First-principles data

Formula	Space group	Theory	Result
ScZr$_3$Co$_2$	Pmc2$_1$	r2SCAN	scandium electric field gradient (V$_{zz}$) -2.14 ×10²¹ V/m²; η$_Q$(Sc) 0.96; size of the Sc NMR quadrupolar coupling C$_Q$ 11.4 MHz; highest-frequency Sc NQR line 2.20 MHz
La$_4$AsP$_2$	Cmcm	r2SCAN+rVV10	arsenic electric field gradient (V$_{zz}$) 7.11 ×10²¹ V/m²; η$_Q$(As) 0.60; size of the As NMR quadrupolar coupling C$_Q$ 53.4 MHz; highest-frequency As NQR line 28.3 MHz; phosphorus electric field gradient (V$_{zz}$) 0.47 ×10²¹ V/m²; η$_Q$(P) 0.49
Ca$_2$RhAg$_3$	R-3m	r2SCAN	calcium electric field gradient (V$_{zz}$) 0.90 ×10²¹ V/m²; η$_Q$(Ca) 0.00; size of the Ca NMR quadrupolar coupling C$_Q$ 0.888 MHz; highest-frequency Ca NQR line 0.190 MHz; rhodium electric field gradient (V$_{zz}$) -8.33 ×10²¹ V/m²; η$_Q$(Rh) 0.00
CaRhIrGa$_2$	P4/nmm	r2SCAN	calcium electric field gradient (V$_{zz}$) 0.36 ×10²¹ V/m²; η$_Q$(Ca) 0.00; size of the Ca NMR quadrupolar coupling C$_Q$ 0.354 MHz; highest-frequency Ca NQR line 0.076 MHz; rhodium electric field gradient (V$_{zz}$) 8.95 ×10²¹ V/m²; η$_Q$(Rh) 0.00